Calculated properties

Q: What does r2SCAN with HSE06 band edges give for a N atom occupying a S lattice site (N_{S}) in orthorhombic KBi₂CuS₄ (Cmc2₁, No. 36) (4a (0, 0.27, 0.64)) (remark: further charges may be stable)?
A: The no. of unpaired e⁻ (charge 0) is 1 and the no. of unpaired e⁻ (charge -1) is 0.00.